Task: estimate the DFT-PBEsol result for a (10-10) film of TiCr2 (about 8 Å thick, with Mn for the outermost Cr).
Answer: magnetic moment 0.13 μB/atom

Task: estimate the HISS result for CrAl<sub>4</sub> intermetallic in I4/m.
Answer: magnetic moment 0.14 μB/atom